DFT results

Calculations on rhombohedral Cs2Ba(TeO3)2 in R-3m, No. 166 with DFT-HSE06 yield a calculated Eg of 4.7 eV. Calculations on Cs4HgP2 in R-3m with DFT-HSE06 yield a calculated Eg of 1.5 eV. Calculations on hexagonal Y3Sc3ReTe2 in P-62m, No. 189 with DFT-r2SCAN yield a ρ of 6.25 g cm⁻³, an E_compound − E_competing phases of -35 meV per atom, a crystal binding energy relative to isolated atoms of 4.85 eV/atom and a density of states at the Fermi level of 0.66 per eV per atom. Calculations on orthorhombic zinc titanium nitride in Pna21, No. 33 with DD-r²SCANH with spin-orbit coupling yield a DD-r²SCANH Eg(min. direct) − Eg(fundamental) of 0.42 eV.